First-principles data

CrMoNi₂O₈ (Amm2) | r2SCAN | shear modulus 51 GPa | Young's modulus 126 GPa
CoCs₄O₆Ti (C2/m) | r2SCAN+U | shear modulus 14 GPa | Young's modulus 37 GPa
BrLu₃O₄ (Cmcm) | r2SCAN | shear modulus 43 GPa | Young's modulus 116 GPa
AsSb (Pnma) | r2SCAN+rVV10 | shear modulus 19 GPa | Young's modulus 47 GPa
I₂NbO (C2) | r2SCAN+D4 | shear modulus 18 GPa | Young's modulus 43 GPa
CaO₄Sc₂ (Pnma) | r2SCAN | shear modulus 92 GPa | Young's modulus 231 GPa
Al₃AsKLi₂P₃ (Imm2) | r2SCAN+rVV10 | shear modulus 30 GPa | Young's modulus 75 GPa
HgSe₂Zn (Pna2₁) | r2SCAN | shear modulus 20 GPa | Young's modulus 54 GPa
Cd₂Ga₂Ni₃Pd (P4/mmm) | PBEsol | shear modulus 50 GPa | Young's modulus 135 GPa
GaNbSi (Fdd2) | r2SCAN | shear modulus 109 GPa | Young's modulus 266 GPa
CoHfNiSi₂Ta (R3m) | r2SCAN | shear modulus 110 GPa | Young's modulus 277 GPa
Al₄C₄Mg₃Se (R-3m) | r2SCAN | shear modulus 82 GPa | Young's modulus 202 GPa
ScMg3B8 (Fmmm) | r2SCAN | shear modulus 144 GPa | Young's modulus 334 GPa
Ni₃S₈Zr₄ (P3m1) | r2SCAN | shear modulus 52 GPa | Young's modulus 131 GPa
CuSi2O5 (Pnnm) | r2SCAN | shear modulus 28 GPa | Young's modulus 65 GPa
PbCd(BO3)2 (R-3) | r2SCAN+rVV10 | shear modulus 54 GPa | Young's modulus 143 GPa
LiS₂Sc (P6₃mc) | r2SCAN+rVV10 | shear modulus 15 GPa | Young's modulus 41 GPa
Co₂NiO₈P₂ (C2/m) | r2SCAN+U | shear modulus 75 GPa | Young's modulus 195 GPa
LiNaS₃ScSeY (R3m) | r2SCAN | shear modulus 34 GPa | Young's modulus 83 GPa
PtSiS3 (C2/m) | r2SCAN+rVV10 | shear modulus 14 GPa | Young's modulus 37 GPa
LaMo6Se8 (R-3) | r2SCAN | shear modulus 35 GPa | Young's modulus 91 GPa
BaNb2O6 (Pbcn) | r2SCAN | shear modulus 41 GPa | Young's modulus 106 GPa
CuGaO₄Pb₂ (P2₁/c) | r2SCAN+U | shear modulus 22 GPa | Young's modulus 57 GPa
Ba₂ClF₇Zn₂ (P2₁/m) | r2SCAN | shear modulus 29 GPa | Young's modulus 75 GPa